Simulation summary

At the HSE06 (on a learned potential's structures, which DFT didn't relax again where its forces were small, with any size correction from that potential's own relaxations, and in HSE06's lattice) level, ZnPSe2S (C2/m) (ion: Zn, by: vacancy, directions: 1) shows a V_Zn hopping barrier E_mig for the easiest percolating pathway at the HSE06 level of 0.20 eV.